Calculated properties

When AsH3 adsorption on TiN(111) carrying a complete O overlayer in the positions of the next N plane (adsorbed without dissociation, 1.08/nm²) is calculated with vdW-DF2 (remark: not checked against measurements; an idealized termination), the adsorption energy (negative if bound) is -0.23 eV.

When hydroxylated MgO(111) (13.1 bridging OH/nm²) after OH → Cl exchange at 1.1 sites per nm² (0.92 nm² supercell) is calculated with r2SCAN+rVV10, the mean Bader charge before the modification (surface Mg bonded to 1 Cl of the added atoms) is 1.75 e, the mean Bader charge after the modification (surface Mg bonded to 1 Cl of the added atoms) is 1.74 e, the mean length of the intact back bonds to O before the modification (surface Mg bonded to 1 Cl of the added atoms) is 2.067 Å and the mean length of the intact back bonds to O after the modification (surface Mg bonded to 1 Cl of the added atoms) is 2.044 Å.